Calculated properties

The reaction O-H* + RuCpEt(CO)2 → O-Ru(C5H5)(CO)2* + C2H6 (RuCpEt(CO)2 = dicarbonyl(cyclopentadienyl)(ethyl)ruthenium) at a full inhibitor layer of acetic acid (bound by AcOH + OH* → C2H3O2* + H2O; 3.4 per nm²), less one molecule per cell, on amorphous SiO2 surface with an OH density of 4.1 nm⁻² (1.45 nm² cell, gas at 10 Pa) was studied in transition-state theory on rev-vdW-DF2//r2SCAN+rVV10 (remark: not checked against measurements; one patch of a glass that a learned potential made; the slab has a lower form; with estimated vibrations), where its log10(k/s⁻¹) from the adsorbed state at 250 °C equals -1.1. H2O adsorbed on a full inhibitor layer of 1-hexyne (bound by BuCCH → C6H9* + ½ H2; 6.3 per nm²) on clean ruthenium (0001) surface (1.57 nm² cell) was studied in RPBE//r2SCAN+rVV10 (remark: r2SCAN+rVV10 missed its lab check on layers' densities and losses), where its adsorption energy of the intact molecule, negative when bound equals 0.11 eV.